Simulation summary

Crystal	Space group	Method	Average Sc-site bond length (4 nearest neighbors) [Å]
monoclinic ScAlPAs	Cm, #8	DFT-HSE06	2.597